First-principles data

AmV2O5 (space group Pmmn, no. 59) | r2SCAN+U | magnetic moment: 1.1 μB/atom
barium hexahydroxocuprate(II) (space group P21/c, no. 14) | DFT-r2SCAN | magnetic moment: 0.0 μB/atom
MnN (space group P-1) | DFT-r2SCAN | magnetic moment: 0.0 μB/atom
Ca7Cu17O24 (space group Pm, no. 6) | DFT-r2SCAN | magnetic moment: 0.0 μB/atom
Y2MgRu2 (space group Immm, no. 71) | DFT-r2SCAN | magnetic moment: 0.0 μB/atom
Ti3TaPd2 (space group P4/mmm) | DFT-r2SCAN | magnetic moment: 0.0 μB/atom
Fr2RbAgF6 (space group Fm-3m, no. 225) | DFT-r2SCAN | magnetic moment: 0.0 μB/atom
Ni2NbBO6 (space group Pnma, no. 62) | r2SCAN+U | magnetic moment: 0.0 μB/atom